First-principles data

Task: estimate the PBE0-D3(BJ) result for the gas-phase reaction Pd(dmap)2 → Pd(dmap) + dmap (dmap: 1-dimethylamino-2-propoxo).
Answer: d$_{reactant}$(Pd-O), leaving ligand 1.984 angstrom, d$_{reactant}$(Pd-N), leaving ligand 2.054 angstrom, cumulative Wiberg-Mayer bond order of the leaving ligand to the remaining fragment 0.84, net Bader charge on the leaving group in the reactant -0.40 e and electronic dissociation energy to unrelaxed fragments 445 kJ/mol

Task: estimate the PBE0-D3(BJ) result for the gas-phase reaction Pd(dmae)2 → Pd(dmae) + dmae (dmae: 2-dimethylaminoethoxo).
Answer: d$_{reactant}$(Pd-O), leaving ligand 1.988 angstrom, d$_{reactant}$(Pd-N), leaving ligand 2.057 angstrom, cumulative Wiberg-Mayer bond order of the leaving ligand to the remaining fragment 0.84, net Bader charge on the leaving group in the reactant -0.40 e and electronic dissociation energy to unrelaxed fragments 440 kJ/mol